crystal, space group, case, functional, remark, result
MoV3Se8, No. 12, -2.4% isotropic strain within the (001) plane, PET-OMat-S (machine-learned potential), -, ΔE vs. the undeformed cell 10.68 meV/atom; direction-averaged in-plane stress σ_ip (positive for tension) -3.696 GPa
PdAuSn8, C222, +2% biaxial strain in the (001) plane, MACE-MPA-0 (machine-learned potential), -, ΔE vs. the undeformed cell 4.701 meV/atom; direction-averaged in-plane stress σ_ip (positive for tension) 1.437 GPa
Sn7Ge, No. 215, +1.5% isotropic strain within the (110) plane, PET-OMAD-S (machine-learned potential), -, ΔE vs. the undeformed cell 3.334 meV/atom; direction-averaged in-plane stress σ_ip (positive for tension) 1.075 GPa
GeSi2N4, No. 11, -2% isotropic strain within the (001) plane, GFN1-xTB (tight binding), -, ΔE vs. the undeformed cell 9.115 meV/atom; direction-averaged in-plane stress σ_ip (positive for tension) -6.293 GPa
Sb2S3, -, "sheet, +1% biaxial strain in its plane", PW91, -, ΔE vs. the undeformed cell 1.255 meV/atom; average in-plane stress (tensile positive) 0.973 N/m
perovskite potassium magnesium fluoride, No. 221, [110] axis strained uniaxially by +3%, DFT-PBEsol, -, ΔE vs. the undeformed cell 3.549 meV/atom; uniaxial stress (tension positive) 3.293 GPa
HfZr3N4, No. 12, [100] axis strained uniaxially by -1.2%, PET-OMat-S (machine-learned potential), -, ΔE vs. the undeformed cell 1.634 meV/atom; uniaxial stress (tension positive) -3.679 GPa
Al4P2AsSb, No. 25, [001] axis strained uniaxially by -1.5%, DFT-PBEsol, -, ΔE vs. the undeformed cell 1.135 meV/atom; uniaxial stress (tension positive) -1.012 GPa
HZO, No. 59, "ε = +3% along [010], all other strain components zero", DFT-PBE, -, ΔE vs. the undeformed cell 10.20 meV/atom; uniaxial stress (tension positive) 9.554 GPa
AlSb, Pmmn, +1.6% biaxial strain in the (100) plane, SevenNet-0 (machine-learned potential), doubtful, ΔE vs. the undeformed cell 2.427 meV/atom; direction-averaged in-plane stress σ_ip (positive for tension) 1.131 GPa
SrLaFe2O6, No. 123, "ε = +2% along [001], all other strain components zero", MACE-MPA-0 (machine-learned potential), -, ΔE vs. the undeformed cell 3.546 meV/atom; uniaxial stress (tension positive) 4.524 GPa
Cu2InGaO4, P-3m1, +1.6% biaxial strain in the (10-10) plane, PET-OMat-S (machine-learned potential), -, ΔE vs. the undeformed cell 5.270 meV/atom; direction-averaged in-plane stress σ_ip (positive for tension) 4.085 GPa
AuAg9In2, No. 65, [100] axis strained uniaxially by +1.6%, DFT-r2SCAN, doubtful, ΔE vs. the undeformed cell 1.617 meV/atom
CrGaO3, R32, +2.25% biaxial strain in the (0001) plane, PET-OMat-S (machine-learned potential), -, ΔE vs. the undeformed cell 11.67 meV/atom; direction-averaged in-plane stress σ_ip (positive for tension) 8.055 GPa
Pt3Se4S2, No. 146, +2% biaxial (0001) strain at constant perpendicular cell length, PBE+D3(BJ), -, ΔE vs. the undeformed cell 12.01 meV/atom; direction-averaged in-plane stress σ_ip (positive for tension) 4.802 GPa
ZrTe, P-6m2, -0.75% biaxial strain in the (0001) plane, MACE-MPA-0 (machine-learned potential), -, ΔE vs. the undeformed cell 1.276 meV/atom; direction-averaged in-plane stress σ_ip (positive for tension) -1.172 GPa
magnesium metastannate, No. 161, [0001] axis strained uniaxially by -2%, DFT-PBEsol, -, ΔE vs. the undeformed cell 3.143 meV/atom; uniaxial stress (tension positive) -4.217 GPa
brookite titanium dioxide, No. 61, +3.6% [010]/[001] shear strain, SevenNet-l3i5+D3(BJ) (machine-learned potential), -, ΔE vs. the undeformed cell 3.061 meV/atom; tangential stress 2.516 GPa
Cr2Te3, R-3, +0.5% biaxial strain in the (11-20) plane, MACE-MPA-0 (machine-learned potential), -, ΔE vs. the undeformed cell 0.304 meV/atom; direction-averaged in-plane stress σ_ip (positive for tension) 0.375 GPa
Si3C, No. 156, +1.6% isotropic strain within the (0001) plane, SevenNet-0 (machine-learned potential), doubtful: it relaxed to a cell whose proportions differ from the given one's by over 8%, ΔE vs. the undeformed cell 1.592 meV/atom; direction-averaged in-plane stress σ_ip (positive for tension) 1.065 GPa
HgZn3S2Se2, Cm, +1.5% uniaxial strain along [100], DFT-r2SCAN, -, ΔE vs. the undeformed cell 1.213 meV/atom; uniaxial stress (tension positive) 1.238 GPa
RuCo2NiSi8, No. 10, +1% biaxial (001) strain at constant perpendicular cell length, DFT-PBEsol, -, ΔE vs. the undeformed cell 3.238 meV/atom; direction-averaged in-plane stress σ_ip (positive for tension) 3.975 GPa
Ta5MoN6, P-6m2, -1.2% biaxial strain in the (0001) plane, PET-MAD-S 1.6 (machine-learned potential), -, ΔE vs. the undeformed cell 6.451 meV/atom; direction-averaged in-plane stress σ_ip (positive for tension) -8.315 GPa
SnGeSi4, No. 156, "ε = +1.5% along [1-100], all other strain components zero", DFT-PBE, -, ΔE vs. the undeformed cell 2.246 meV/atom; uniaxial stress (tension positive) 2.035 GPa